First-principles data

vacancy-compensated HfO2:La (space group Pca21, 12.5 at.% La on a cation basis, 3.12% of O sites empty, dopants filling neighboring cation planes ⊥ c in turn), variable-cell relaxation to zero stress, Hf28La4O62 supercell by LDA (remark: not checked against measurements; the polar phase is strongly distorted) → VRH bulk modulus 220 GPa, Hill shear modulus, GH 92 GPa